{"compound": "TiMo2Se6", "space_group": "P3m1, No. 156", "system": "-1.5% equibiaxial strain in (0001)", "method": "GFN1-xTB (tight binding)", "remark": "doubtful: it relaxed to a cell whose proportions differ from the given one's by over 8%", "electronic DOS in a window of about ±0.2 eV centered on the Fermi energy [states/eV per atom]": 0.468, "strain energy [meV atom⁻¹]": 3.763, "average of the two in-plane principal stresses (tension taken as positive) [GPa]": -2.240}
{"compound": "Pd4Au4Ge", "space_group": "I4/mmm", "method": "rev-vdW-DF2", "electronic DOS in a window of about ±0.2 eV centered on the Fermi energy [states/eV per atom]": 0.408}
{"compound": "hcp gold", "space_group": "P63/mmc, No. 194", "method": "HSE06 hybrid DFT", "electronic DOS in a window of about ±0.2 eV centered on the Fermi energy [states/eV per atom]": 0.262}
{"compound": "ZrNb2C2", "space_group": "Immm, No. 71", "method": "HSEsol+SOC", "electronic DOS in a window of about ±0.2 eV centered on the Fermi energy [states/eV per atom]": 0.239}
{"compound": "LaMn2O6", "space_group": "P-31m, No. 162", "method": "r2SCAN meta-GGA", "electronic DOS in a window of about ±0.2 eV centered on the Fermi energy [states/eV per atom]": 0.454, "spin polarization near the Fermi level [%]": 100, "G_Hill [GPa]": 49.47, "VRH Young's modulus [GPa]": 134.2, "stiffness matrix element C11 [GPa]": 276.0, "stiffness matrix element C12 [GPa]": 136.5}
{"compound": "MnS2", "space_group": "R-3m", "system": "+3.6% biaxial strain in the (0001) plane", "method": "rVV10", "electronic DOS in a window of about ±0.2 eV centered on the Fermi energy [states/eV per atom]": 0.289, "average v_F [10⁵ m/s]": 1.890, "spin polarization near the Fermi level [%]": -65.36, "max. atomic spin moment m_s [Bohr magnetons]": 2.947, "strain energy [meV atom⁻¹]": 18.13, "average of the two in-plane principal stresses (tension taken as positive) [GPa]": 4.084, "expt.": "unstrained MnS2 (pyrite, Pa-3): ordered moment 5 μB (for Mn)"}
{"compound": "ScNbCo4", "space_group": "F-43m", "system": "+2% biaxial strain in the (110) plane, other dimensions held", "method": "DFT (PBEsol)", "electronic DOS in a window of about ±0.2 eV centered on the Fermi energy [states/eV per atom]": 1.344, "strain energy [meV atom⁻¹]": 15.20, "average of the two in-plane principal stresses (tension taken as positive) [GPa]": 9.173}
{"compound": "B19 MoRh", "method": "HSE06 hybrid DFT", "electronic DOS in a window of about ±0.2 eV centered on the Fermi energy [states/eV per atom]": 0.607, "average v_F [10⁵ m/s]": 6.325}
{"compound": "As4Te3", "space_group": "R-3m", "system": "at 1.5 GPa", "method": "WC", "electronic DOS in a window of about ±0.2 eV centered on the Fermi energy [states/eV per atom]": 0.103}
{"compound": "W3Al", "space_group": "Pm-3n, No. 223", "method": "HSE12", "electronic DOS in a window of about ±0.2 eV centered on the Fermi energy [states/eV per atom]": 0.271}
{"compound": "ZrNi2P2", "space_group": "I4/mmm", "system": "-0.5% biaxial strain in the (100) plane", "method": "r2SCAN+rVV10", "electronic DOS in a window of about ±0.2 eV centered on the Fermi energy [states/eV per atom]": 0.310, "strain energy [meV atom⁻¹]": 0.673, "average of the two in-plane principal stresses (tension taken as positive) [GPa]": -1.837}
{"compound": "TaTi3", "space_group": "I4/mmm", "method": "r2SCAN meta-GGA", "electronic DOS in a window of about ±0.2 eV centered on the Fermi energy [states/eV per atom]": 1.454, "average v_F [10⁵ m/s]": 3.175, "Drude ħω_p (rms average over x, y and z) [eV]": 5.390, "basal-plane Drude plasma energy ħω_p [eV]": 5.266, "ħω_p,c [eV]": 5.632, "mean ρ_0 × λ over crystal directions [10⁻¹⁶ Ω m²]": 6.584}